HfZr2SnSe8 (P-3m1), vanadium dopant on a Hf site, substituted fraction x = 1/4 | optB88-vdW (remark: doubtful: it includes the strain energy of another functional's geometry) | ΔE_sub 2.62 eV
Zn4STe3 (I-42m) | r²SCAN | average electron effective mass 0.14 m₀
ScZnGaO4 (Imma), Cd substituting for Ga, 1 in 4 | GGA-PBEsol | ΔE_sub 3.80 eV
Mo2SeS3 (Pm), free-standing 2D crystal, 3 ML | HSE06+D3 | cleaving energy 0.38 J/m^2
Mn2Zn5 (C2/c), (100) surface, 11.7 Å film | HSE (remark: not the ground state) | calculated bandgap 0.00 eV
Nb4Mn4Ni4AlGa3 (P-43m) | GGA-PBEsol | calculated bandgap 0.00 eV
Ru5Rh (Cm) | r²SCAN | average DOS within approximately ±0.2 eV of the Fermi level 0.828 states/eV per atom
Zr2NbBi (P4/mmm), (110) surface, 7.8 Å film | HSE | calculated bandgap 0.00 eV